Calculated properties

Crystal & Space group & Case & Theory & Surface energy per unit area [J/m2] \\
\hline
LiBiO2(OH)2 & C2/c & (310) surface & r2SCAN+D4 & 0.50 \\
SnSi9 & I-4 & (112) surface & r²SCAN & 1.46 \\